First-principles data

SiBrI<sub>3</sub>(ads) → SiBrI<sub>2</sub>(ads) + I(ads) on Si-terminated tetragonal WSi<sub>2</sub>(112)
functional: harmonic transition-state theory on r2SCAN+rVV10//rev-vdW-DF2
remark: the same calculation in rev-vdW-DF2 missed its lab check on barriers; an adsorbate has partly split
decadic logarithm of the forward rate coefficient in s⁻¹ at 200 °C: 11.9
decadic logarithm of the forward rate coefficient in s⁻¹ at 300 °C: 11.9
decadic logarithm of the forward rate coefficient in s⁻¹ at 400 °C: 11.9

reaction CH3CH* → CH3C* + H* on Si-terminated ZrSi2(021) (axes c < a < b)
functional: harmonic transition-state theory on RPBE//rev-vdW-DF2
decadic logarithm of the forward rate coefficient in s⁻¹ at 200 °C: 5.1
decadic logarithm of the forward rate coefficient in s⁻¹ at 300 °C: 6.5
decadic logarithm of the forward rate coefficient in s⁻¹ at 400 °C: 7.4
log10(k<sub>rev</sub>/s⁻¹) at 300 °C, per site at unit coverages: 3.5

the reaction CH3NH2* → CH3* + NH2* on Mo(321)
functional: harmonic transition-state theory on rev-vdW-DF2
remark: this method missed its lab check on barriers
decadic logarithm of the forward rate coefficient in s⁻¹ at 200 °C: 2.6
decadic logarithm of the forward rate coefficient in s⁻¹ at 300 °C: 4.5
decadic logarithm of the forward rate coefficient in s⁻¹ at 400 °C: 5.8
log10(k<sub>rev</sub>/s⁻¹) at 300 °C, per site at unit coverages: -11.8
common logarithm of the reaction probability per molecule striking the surface from the gas at 300 °C: -0.5

reaction Ru(CH2CHCH2)2(cod)* + O* → Ru(CH2CHCH2)(cod)* + CH2CHCH2O* on Ru(0001), cod: 1,5-cyclooctadiene
functional: harmonic transition-state theory on r2SCAN+rVV10//rev-vdW-DF2
remark: the same calculation in rev-vdW-DF2 missed its lab check on barriers; only an estimate, as no saddle converged
log10 of the forward reaction rate per site in s⁻¹ at unit coverages and 200 °C: -1.9
log10 of the forward reaction rate per site in s⁻¹ at unit coverages and 300 °C: 0.6
log10 of the forward reaction rate per site in s⁻¹ at unit coverages and 400 °C: 2.4
log10(k<sub>rev</sub>/s⁻¹) at 300 °C, per site at unit coverages: -15.1

N<sub>2</sub>O(ads) → N<sub>2</sub>(ads) + O(ads) on the Ir(111) surface
functional: harmonic transition-state theory on RPBE//rev-vdW-DF2
remark: the reactant is unbound in this method, so this means little
decadic logarithm of the forward rate coefficient in s⁻¹ at 200 °C: 12.8
decadic logarithm of the forward rate coefficient in s⁻¹ at 300 °C: 12.9
decadic logarithm of the forward rate coefficient in s⁻¹ at 400 °C: 12.9

the reaction CF3CHO* → CF3CO* + H* on Rh(111)
functional: harmonic transition-state theory on rev-vdW-DF2
remark: this method missed its lab check on barriers
decadic logarithm of the forward rate coefficient in s⁻¹ at 200 °C: 11.2
decadic logarithm of the forward rate coefficient in s⁻¹ at 300 °C: 11.5
decadic logarithm of the forward rate coefficient in s⁻¹ at 400 °C: 11.7
log10(k<sub>rev</sub>/s⁻¹) at 300 °C, per site at unit coverages: 6.2
common logarithm of the reaction probability per molecule striking the surface from the gas at 300 °C: 0.0

cleavage of Si(CH<sub>3</sub>)(OC(CH<sub>3</sub>)(CHC(CH<sub>3</sub>)(O))) adsorbed on Cu(111) into surface-bound SiOC(CH<sub>3</sub>)(CHC(CH<sub>3</sub>)(O)) and CH<sub>3</sub> fragments
functional: harmonic transition-state theory on rev-vdW-DF2
remark: this method missed its lab check on barriers
decadic logarithm of the forward rate coefficient in s⁻¹ at 200 °C: -2.1
decadic logarithm of the forward rate coefficient in s⁻¹ at 300 °C: 0.6
decadic logarithm of the forward rate coefficient in s⁻¹ at 400 °C: 2.5
log10(k<sub>rev</sub>/s⁻¹) at 300 °C, per site at unit coverages: 10.1

the reaction cyclo[C(CH3)CH2CH2CHCH]* → MeCpH* + H* on Si-terminated PtSi(011) (axes b < a < c), MeCpH: 1-methylcyclopentadiene
functional: harmonic transition-state theory on r2SCAN+rVV10//rev-vdW-DF2
remark: the same calculation in rev-vdW-DF2 missed its lab check on barriers
decadic logarithm of the forward rate coefficient in s⁻¹ at 200 °C: 3.8
decadic logarithm of the forward rate coefficient in s⁻¹ at 300 °C: 5.6
decadic logarithm of the forward rate coefficient in s⁻¹ at 400 °C: 6.8
log10(k<sub>rev</sub>/s⁻¹) at 300 °C, per site at unit coverages: 0.1

Ta(HI)(NH)I<sub>2</sub>* → Ta(NH)I<sub>2</sub>* + HI* on the N-terminated ε-TaN(10-11) surface
functional: harmonic transition-state theory on RPBE//rev-vdW-DF2
remark: only an estimate, as no saddle converged
decadic logarithm of the forward rate coefficient in s⁻¹ at 200 °C: 13.0
decadic logarithm of the forward rate coefficient in s⁻¹ at 300 °C: 13.1
decadic logarithm of the forward rate coefficient in s⁻¹ at 400 °C: 13.1
log10(k<sub>rev</sub>/s⁻¹) at 300 °C, per site at unit coverages: 3.1

the reaction SiFI2* → SiFI* + I* on Si-terminated tetragonal MoSi2(112)
functional: harmonic transition-state theory on optB88-vdW//rev-vdW-DF2
remark: the same calculation in rev-vdW-DF2 missed its lab check on barriers
decadic logarithm of the forward rate coefficient in s⁻¹ at 200 °C: 12.1
decadic logarithm of the forward rate coefficient in s⁻¹ at 300 °C: 12.2
decadic logarithm of the forward rate coefficient in s⁻¹ at 400 °C: 12.2
log10(k<sub>rev</sub>/s⁻¹) at 300 °C, per site at unit coverages: 9.0

the reaction SiHCH3* → SiCH3* + H* on Si-terminated MnP-type RhSi(011) (axes b < a < c)
functional: harmonic transition-state theory on RPBE//rev-vdW-DF2
decadic logarithm of the forward rate coefficient in s⁻¹ at 200 °C: 9.6
decadic logarithm of the forward rate coefficient in s⁻¹ at 300 °C: 10.2
decadic logarithm of the forward rate coefficient in s⁻¹ at 400 °C: 10.6
log10(k<sub>rev</sub>/s⁻¹) at 300 °C, per site at unit coverages: 8.2

reaction Ti(Cp)* → Ti(cyclo[CCHCHCHCH])* + H* on Si-terminated C54-TiSi2(111)
functional: harmonic transition-state theory on RPBE//rev-vdW-DF2
remark: the barrier may be too low, as DFT didn't follow the whole path
decadic logarithm of the forward rate coefficient in s⁻¹ at 200 °C: -8.7
decadic logarithm of the forward rate coefficient in s⁻¹ at 300 °C: -5.1
decadic logarithm of the forward rate coefficient in s⁻¹ at 400 °C: -2.5
log10(k<sub>rev</sub>/s⁻¹) at 300 °C, per site at unit coverages: 1.3

dissociation of adsorbed Al(CH<sub>3</sub>)<sub>2</sub>BrCl into adsorbed Al(CH<sub>3</sub>)<sub>2</sub>Cl and Br on the Al/Sc-terminated Al<sub>3</sub>Sc(111) surface
functional: harmonic transition-state theory on rev-vdW-DF2
remark: this method missed its lab check on barriers
decadic logarithm of the forward rate coefficient in s⁻¹ at 200 °C: 11.6
decadic logarithm of the forward rate coefficient in s⁻¹ at 300 °C: 11.8
decadic logarithm of the forward rate coefficient in s⁻¹ at 400 °C: 11.9
log10(k<sub>rev</sub>/s⁻¹) at 300 °C, per site at unit coverages: 8.4

surface reaction PH(ads) → H(ads) + P(ads) on Al-terminated RuAl(100)
functional: harmonic transition-state theory on optB88-vdW//rev-vdW-DF2
remark: the same calculation in rev-vdW-DF2 missed its lab check on barriers
decadic logarithm of the forward rate coefficient in s⁻¹ at 200 °C: 12.3
decadic logarithm of the forward rate coefficient in s⁻¹ at 300 °C: 12.5
decadic logarithm of the forward rate coefficient in s⁻¹ at 400 °C: 12.5
log10(k<sub>rev</sub>/s⁻¹) at 300 °C, per site at unit coverages: 5.5

dissociation of adsorbed CCCHCHCC into adsorbed CCCHCCC and H on the Al/Ir-terminated IrAl(110) surface
functional: harmonic transition-state theory on r2SCAN+rVV10//rev-vdW-DF2
remark: the same calculation in rev-vdW-DF2 missed its lab check on barriers; a much lower path may exist
decadic logarithm of the forward rate coefficient in s⁻¹ at 200 °C: -7.5
decadic logarithm of the forward rate coefficient in s⁻¹ at 300 °C: -3.7
decadic logarithm of the forward rate coefficient in s⁻¹ at 400 °C: -1.0
log10(k<sub>rev</sub>/s⁻¹) at 300 °C, per site at unit coverages: 2.6

dissociation of adsorbed CH<sub>3</sub>C(N)NCH(CH<sub>2</sub>)CH<sub>2</sub> into adsorbed CH<sub>3</sub>C(N)NCH(CH)CH<sub>2</sub> and H on the Al/Co-terminated CoAl(110) surface
functional: harmonic transition-state theory on optB88-vdW//rev-vdW-DF2
remark: the same calculation in rev-vdW-DF2 missed its lab check on barriers
decadic logarithm of the forward rate coefficient in s⁻¹ at 200 °C: 8.7
decadic logarithm of the forward rate coefficient in s⁻¹ at 300 °C: 9.5
decadic logarithm of the forward rate coefficient in s⁻¹ at 400 °C: 10.1
log10(k<sub>rev</sub>/s⁻¹) at 300 °C, per site at unit coverages: 7.5

the reaction Al(N(CH3)2)3* + Ti(N(CH3)2)2Cl2* → Al(N(CH3)2)3Cl* + Ti(N(CH3)2)2Cl* on Al-terminated γ-TiAl(110)
functional: harmonic transition-state theory on rev-vdW-DF2
remark: this method missed its lab check on barriers
log10 of the forward reaction rate per site in s⁻¹ at unit coverages and 200 °C: -3.7
log10 of the forward reaction rate per site in s⁻¹ at unit coverages and 300 °C: -0.7
log10 of the forward reaction rate per site in s⁻¹ at unit coverages and 400 °C: 1.4
log10(k<sub>rev</sub>/s⁻¹) at 300 °C, per site at unit coverages: 0.1

the reaction CH3NH2* → CH3* + NH2* on Al-terminated θ-CuAl2(001)
functional: harmonic transition-state theory on optB88-vdW//rev-vdW-DF2
remark: the same calculation in rev-vdW-DF2 missed its lab check on barriers
decadic logarithm of the forward rate coefficient in s⁻¹ at 200 °C: -5.7
decadic logarithm of the forward rate coefficient in s⁻¹ at 300 °C: -2.3
decadic logarithm of the forward rate coefficient in s⁻¹ at 400 °C: 0.0
log10(k<sub>rev</sub>/s⁻¹) at 300 °C, per site at unit coverages: -13.2
common logarithm of the reaction probability per molecule striking the surface from the gas at 300 °C: -9.6

cleavage of hydrogen from surface-bound CH<sub>3</sub>C(CH<sub>2</sub>)N, with CH<sub>3</sub>C(CH)N and H both staying adsorbed, on Mo<sub>3</sub>Si(110) terminated by silicon
functional: harmonic transition-state theory on RPBE//rev-vdW-DF2
decadic logarithm of the forward rate coefficient in s⁻¹ at 200 °C: 3.8
decadic logarithm of the forward rate coefficient in s⁻¹ at 300 °C: 5.4
decadic logarithm of the forward rate coefficient in s⁻¹ at 400 °C: 6.5
log10(k<sub>rev</sub>/s⁻¹) at 300 °C, per site at unit coverages: 6.7

surface reaction SiH<sub>4</sub>_ads + F_ads → SiH<sub>3</sub>_ads + HF_ads on Ru/Si-terminated CsCl-structure RuSi(110)
functional: harmonic transition-state theory on rev-vdW-DF2
remark: this method missed its lab check on barriers
log10 of the forward reaction rate per site in s⁻¹ at unit coverages and 200 °C: 0.5
log10 of the forward reaction rate per site in s⁻¹ at unit coverages and 300 °C: 2.7
log10 of the forward reaction rate per site in s⁻¹ at unit coverages and 400 °C: 4.3
log10(k<sub>rev</sub>/s⁻¹) at 300 °C, per site at unit coverages: 8.5

Cl transfer from TiCpCl3* to AlI<sub>2</sub>* to form TiCpCl2* and AlClI<sub>2</sub>* on Al-terminated Al<sub>3</sub>Ti(110)
functional: harmonic transition-state theory on optB88-vdW//rev-vdW-DF2
remark: the same calculation in rev-vdW-DF2 missed its lab check on barriers; the program warned about an electronic state; the path may rise further; only an estimate, as no saddle converged
log10 of the forward reaction rate per site in s⁻¹ at unit coverages and 200 °C: 10.9
log10 of the forward reaction rate per site in s⁻¹ at unit coverages and 300 °C: 11.1
log10 of the forward reaction rate per site in s⁻¹ at unit coverages and 400 °C: 11.3
log10(k<sub>rev</sub>/s⁻¹) at 300 °C, per site at unit coverages: 4.7

the reaction Ta(CH3)3Cl2* + AlH2* → Ta(CH3)3Cl* + AlH2Cl* on Al-terminated Al3Ta(110)
functional: harmonic transition-state theory on r2SCAN+rVV10//rev-vdW-DF2
remark: the same calculation in rev-vdW-DF2 missed its lab check on barriers; an adsorbed state has a lower form, perhaps behind a barrier; the path may rise further; only an estimate, as no saddle converged
log10 of the forward reaction rate per site in s⁻¹ at unit coverages and 200 °C: 9.1
log10 of the forward reaction rate per site in s⁻¹ at unit coverages and 300 °C: 9.4
log10 of the forward reaction rate per site in s⁻¹ at unit coverages and 400 °C: 9.6

dissociation of adsorbed SiF<sub>2</sub>CH<sub>3</sub> into adsorbed SiFCH<sub>3</sub> and F on the Ni/Si-terminated NiSi(111) surface
functional: harmonic transition-state theory on optB88-vdW//rev-vdW-DF2
remark: the same calculation in rev-vdW-DF2 missed its lab check on barriers
decadic logarithm of the forward rate coefficient in s⁻¹ at 200 °C: 5.2
decadic logarithm of the forward rate coefficient in s⁻¹ at 300 °C: 6.5
decadic logarithm of the forward rate coefficient in s⁻¹ at 400 °C: 7.3
log10(k<sub>rev</sub>/s⁻¹) at 300 °C, per site at unit coverages: 4.3

the reaction WO(OH)* → WO2* + H* on W(110)
functional: harmonic transition-state theory on r2SCAN+rVV10//rev-vdW-DF2
remark: the same calculation in rev-vdW-DF2 missed its lab check on barriers
decadic logarithm of the forward rate coefficient in s⁻¹ at 200 °C: 6.8
decadic logarithm of the forward rate coefficient in s⁻¹ at 300 °C: 7.9
decadic logarithm of the forward rate coefficient in s⁻¹ at 400 °C: 8.7
log10(k<sub>rev</sub>/s⁻¹) at 300 °C, per site at unit coverages: 0.1

surface reaction CH<sub>2</sub>N* → HCN* + H* on the Ni-terminated δ-Ni<sub>2</sub>Si(100) surface (axes b < a < c)
functional: harmonic transition-state theory on r2SCAN+rVV10//rev-vdW-DF2
remark: the same calculation in rev-vdW-DF2 missed its lab check on barriers
decadic logarithm of the forward rate coefficient in s⁻¹ at 200 °C: 7.0
decadic logarithm of the forward rate coefficient in s⁻¹ at 300 °C: 8.1
decadic logarithm of the forward rate coefficient in s⁻¹ at 400 °C: 8.8
log10(k<sub>rev</sub>/s⁻¹) at 300 °C, per site at unit coverages: 8.1

the reaction CH3NH* → CH3* + NH* on Co/Si-terminated CoSi2(110)
functional: harmonic transition-state theory on rev-vdW-DF2
remark: this method missed its lab check on barriers
decadic logarithm of the forward rate coefficient in s⁻¹ at 200 °C: -8.4
decadic logarithm of the forward rate coefficient in s⁻¹ at 300 °C: -4.6
decadic logarithm of the forward rate coefficient in s⁻¹ at 400 °C: -1.9
log10(k<sub>rev</sub>/s⁻¹) at 300 °C, per site at unit coverages: -7.9